Compound  Space group  Functional  Result
Sc4IrAl12  Im-3m  r2SCAN  Sc 3d orbital occupancy per atom 2.1; DOS-weighted average of E − EF over occupied Sc 3d states -1.95 eV; Ir 5d orbital occupancy per atom 8.3; DOS-weighted average of E − EF over occupied Ir 5d states -3.52 eV; Al 3p orbital occupancy per atom 2.2; DOS-weighted average of E − EF over occupied Al 3p states -3.53 eV
Cs3LiU2Te6  C2/m  r²SCAN+rVV10  calculated E_gap 0.00 eV